Formula	Functional	Magnetization M [μB/atom]
melilite-type Be<sub>2</sub>GeLa<sub>2</sub>O<sub>7</sub>	HSE	0.0